Calculated properties

| compound | system | theory | shortest Co-Si bond length at the antisite atom [Å] | distance from the Co antisite atom to the nearest other Co atom [Å] | Bader partial charge of the Co antisite defect atom [e] | local magnetic moment (Hirshfeld) on the Co antisite atom [Bohr magnetons] | atomic volume of the Co antisite from Voronoi tessellation [Å^3] |
|---|---|---|---|---|---|---|---|
| Co occupying a Si site at the coincidence-site-lattice Σ5 (310)[001] symmetric tilt boundary in fluorite CoSi2 | most stable site, one antisite atom per 0.89 nm² | DFT (r2SCAN) | 2.26 | 2.51 | -0.35 | 0.00 | 12.3 |